With r²SCAN+SOC, we obtain for a neutral indium vacancy in GaInNAs in Pmm2, no. 25 (supercell size: 32 atoms) a D(E) averaged from about 0.4 eV below to about 0.4 eV above E$_{F}$ of 0.102 states/eV per atom.
With MS-B86bl, we obtain for indium on the zinc site in ZnIr$_{2}$Fe in P4/mmm, no. 123 (substituted fraction x = 1/8) a D(E) averaged from about 0.4 eV below to about 0.4 eV above E$_{F}$ of 0.736 states/eV per atom, a spin polarization near the Fermi level of -0.38 %, a net spin magnetic moment per cell of 0.142 μ_B and a maximum site-projected spin moment of 2.644 μ_B.
With GGA-PBEsol, we obtain for Ga substituting for Pt in Sr2PtPd3 in R-3m (1 in 4) a D(E) averaged from about 0.4 eV below to about 0.4 eV above E$_{F}$ of 0.468 states/eV per atom.
Calculations on titanium on the manganese site (next to 8 Al and 4 Mn) in Al$_{8}$Mn$_{5}$ in R3m, no. 160 (substituted fraction x = 1/10) with r²SCAN (remark: doubtful) yield a D(E) averaged from about 0.4 eV below to about 0.4 eV above E$_{F}$ of 0.506 states/eV per atom, a spin polarization near the Fermi level of -16.13 %, a net spin magnetic moment per cell of 25.86 μ_B and a maximum site-projected spin moment of 3.288 μ_B.
With GGA-PBEsol, we obtain for neutral antisite cadmium on the arsenic sublattice in cadmium silicon arsenide in P$\bar{4}$m2, no. 115 (supercell size: 32 atoms) a D(E) averaged from about 0.4 eV below to about 0.4 eV above E$_{F}$ of 0.224 states/eV per atom.
Calculations on a neutral boron interstitial defect in Al$_{3}$Cu$_{2}$RhZr$_{3}$ in P31m, no. 157 (supercell size: 27 atoms) with HSE06 yield a D(E) averaged from about 0.4 eV below to about 0.4 eV above E$_{F}$ of 0.483 states/eV per atom.
With MS-B86bl, we obtain for mercury on the aluminum site (site 2 of 3) in Al$_{4}$Cu$_{3}$PtLa$_{2}$ in C222, no. 21 (substituted fraction x = 1/12) a D(E) averaged from about 0.4 eV below to about 0.4 eV above E$_{F}$ of 0.634 states/eV per atom.
Calculations on SrPdGe3 in I4mm with GGA-PBEsol yield a D(E) averaged from about 0.4 eV below to about 0.4 eV above E$_{F}$ of 0.327 states/eV per atom.
Calculations on lead on the indium site in ordered Zr$_{3}$In$_{0.5}$Al$_{0.5}$ in P4/mmm, no. 123 (substituted fraction x = 1/4) with BEEF-vdW yield a D(E) averaged from about 0.4 eV below to about 0.4 eV above E$_{F}$ of 0.989 states/eV per atom.
Calculations on a neutral Au vacancy (site 2 of 3) in Au5In in P2/m (36-atom cell) with GGA-PBEsol yield a D(E) averaged from about 0.4 eV below to about 0.4 eV above E$_{F}$ of 0.311 states/eV per atom.
With HSE06+D3(BJ), we obtain for Cu2RhI6 in R-3 a D(E) averaged from about 0.4 eV below to about 0.4 eV above E$_{F}$ of 0.751 states/eV per atom.
Calculations on chlorine on the tellurium site in PtTe in R$\bar{3}$m, no. 166 (substituted fraction x = 1/14) with HSE06+D3(BJ) yield a D(E) averaged from about 0.4 eV below to about 0.4 eV above E$_{F}$ of 0.340 states/eV per atom.
Calculations on a neutral gold vacancy in AuInBaGe$_{2}$ in I4mm, no. 107 (supercell size: 25 atoms) with r²SCAN yield a D(E) averaged from about 0.4 eV below to about 0.4 eV above E$_{F}$ of 0.379 states/eV per atom.
With TM, we obtain for magnesium on the platinum site in Pt$_{3}$V in Pm$\bar{3}$m, no. 221 (16.7% Mg doping) a D(E) averaged from about 0.4 eV below to about 0.4 eV above E$_{F}$ of 0.867 states/eV per atom, a spin polarization near the Fermi level of 72.83 %, a net spin magnetic moment per cell of 4.121 μ_B and a maximum site-projected spin moment of 1.846 μ_B.
Calculations on Sn$_{8}$Rh$_{4}$LaCa$_{3}$ in Cm, no. 8 with HSE06 yield a D(E) averaged from about 0.4 eV below to about 0.4 eV above E$_{F}$ of 0.307 states/eV per atom and a CaRhSn$_{2}$–LaRhSn$_{2}$ mixing energy (Cmcm endmembers as reference) of -1.146 meV atom⁻¹.
With SOGGA, we obtain for a neutral hafnium interstitial in Ga$_{2}$Hf$_{5}$C$_{3}$ in P$\bar{1}$, no. 2 (supercell size: 30 atoms) a D(E) averaged from about 0.4 eV below to about 0.4 eV above E$_{F}$ of 0.262 states/eV per atom.